Simulation summary

MgPt2Zn2Ga2 in R-3m, Al substituting for Pt, 1 in 8 | v2-sregTM | density of states within about 0.4 eV of the Fermi energy 0.289 states/eV per atom
Ag₄CaY₃ in P4/mmm, tetragonal | r2SCAN+SOC | density of states within about 0.4 eV of the Fermi energy 0.676 states/eV per atom
Ba₄Pd₃ in I4̄3d, cubic, neutral Ba-site vacancy (VBa), cell size N_atoms = 28 | HISS | density of states within about 0.4 eV of the Fermi energy 0.417 states/eV per atom
As₃La₂NiRh₄ in C222, orthorhombic, Ge substituting for As (GeAs) (4-fold site), on 1 of 9 sublattice sites | r²SCAN | density of states within about 0.4 eV of the Fermi energy 0.701 states/eV per atom | spin polarization near the Fermi level -16.48 % | maximum local spin moment 0.690 Bohr magnetons
A15 SnTa₃, Bi substituting for Ta (BiTa), on 1 of 24 sublattice sites | HSE | density of states within about 0.4 eV of the Fermi energy 0.541 states/eV per atom
Al₅Ba₅P in P6̄m2, hexagonal, Sr substituting for Ba (SrBa) (9-fold site), on 1 of 15 sublattice sites | HSE | density of states within about 0.4 eV of the Fermi energy 0.276 states/eV per atom
BaZnSi in P63/mmc | HISS | density of states within about 0.4 eV of the Fermi energy 0.144 states/eV per atom
Ti15AgC16 in Im-3m | GGA-PBEsol | density of states within about 0.4 eV of the Fermi energy 0.208 states/eV per atom